DFT results

Q: What does detailed balance with unit sticking on rev-vdW-DF2 give for (CH3)3CNH2 adsorbed on Al-terminated Al3Ta(110) (remark: this method missed its lab check on binding energies)?
A: The log10 k$_{des}$ (s⁻¹) at 200 °C is 5.7, the log10 k$_{des}$ (s⁻¹) at 300 °C is 7.7 and the log10 k$_{des}$ (s⁻¹) at 400 °C is 9.0.

Task: estimate the detailed balance with unit sticking on rev-vdW-DF2 result for CH4 adsorbed on Al/Co-terminated CoAl(110) (remark: this method missed its lab check on binding energies).
Answer: log10 k$_{des}$ (s⁻¹) at 200 °C 11.6, log10 k$_{des}$ (s⁻¹) at 300 °C 11.6 and log10 k$_{des}$ (s⁻¹) at 400 °C 11.6

Q: What does detailed balance with unit sticking on r2SCAN+rVV10//rev-vdW-DF2 give for the Si-terminated C49-TiSi$_{2}$(021) slab (cell edges a < c < b) with adsorbed SiCl$_{4}$ (remark: the same calculation in rev-vdW-DF2 missed its lab check on binding energies)?
A: The log10 k$_{des}$ (s⁻¹) at 200 °C is 12.5, the log10 k$_{des}$ (s⁻¹) at 300 °C is 12.9 and the log10 k$_{des}$ (s⁻¹) at 400 °C is 13.2.

Task: estimate the detailed balance with unit sticking on r2SCAN+rVV10//rev-vdW-DF2 result for O$_{2}$* on γ-TiAl(110) with Al termination (remark: the same calculation in rev-vdW-DF2 missed its lab check on binding energies; a stray imaginary mode, so a lower structure may lie near; some starts fell apart, so it may be short-lived; the slab's lower magnetic state isn't used).
Answer: log10 k$_{des}$ (s⁻¹) at 200 °C -2.2, log10 k$_{des}$ (s⁻¹) at 300 °C 0.8 and log10 k$_{des}$ (s⁻¹) at 400 °C 3.0